Computed values

orthorhombic F3InTa [Cmm2]; DFT-r2SCAN; volumetric mass density: 6.25 g/cm^3; decomposition energy (negative if stable): 51 meV/atom; cohesion energy: 5.05 eV atom⁻¹; density of states at the Fermi energy: 0.19 per eV per atom